DFT results

At the PET-MAD-S 1.6+D3(BJ) (machine-learned potential) level, Al3Ga3WO12 (R3) shows a minimum optical phonon frequency ω_min at the Γ point (imaginary modes negative) of 155.2 cm-1. According to PBE, KBiTi2O6 (P4/mmm) has a minimum optical phonon frequency ω_min at the Γ point (imaginary modes negative) of -179.3 cm-1 and a mean electronic dielectric constant ε_∞ of 7.633. According to PBEsol, InSbTe4 (Cmmm) has a minimum optical phonon frequency ω_min at the Γ point (imaginary modes negative) of -59.55 cm-1. According to PBE+D3, PbSiC2 (P63mc) has a minimum optical phonon frequency ω_min at the Γ point (imaginary modes negative) of 56.75 cm-1. At the PET-OMat-S (machine-learned potential) level, L12 Nb3Si shows a minimum optical phonon frequency ω_min at the Γ point (imaginary modes negative) of 193.9 cm-1. According to PBE, ordered W0.5Mo0.5N (Pmm2) (+3% biaxial strain in the (001) plane) has a minimum optical phonon frequency ω_min at the Γ point (imaginary modes negative) of -120.9 cm-1. According to optB88-vdW, Ir2NiSi6 (I4/mmm) has a minimum optical phonon frequency ω_min at the Γ point (imaginary modes negative) of 86.31 cm-1. According to PET-OMat-S (machine-learned potential), HfZr5O6 (P-6) has a minimum optical phonon frequency ω_min at the Γ point (imaginary modes negative) of 148.3 cm-1. According to MACE-MPA-0+D3(BJ) (machine-learned potential), YAlN2 (P-4m2) has a minimum optical phonon frequency ω_min at the Γ point (imaginary modes negative) of 214.1 cm-1. According to GFN1-xTB (tight binding), ordered Si0.5Ge0.5 (Pmma) (+1.2% uniaxial strain along [001]) has a minimum optical phonon frequency ω_min at the Γ point (imaginary modes negative) of 84.54 cm-1. According to r2SCAN+D3(BJ)-ATM, GaN has a minimum optical phonon frequency ω_min at the Γ point (imaginary modes negative) of 142.3 cm-1, a mean electronic dielectric constant ε_∞ of 5.396 and a static refractive index n(0) averaged over directions of 2.323. As measured, it has an electronic permittivity of 5.4 (wurtzite) and a refractive index of 2.4 (wurtzite, at 555 nm, 300 K). According to r2SCAN, L12 YAl3 has a minimum optical phonon frequency ω_min at the Γ point (imaginary modes negative) of 178.8 cm-1.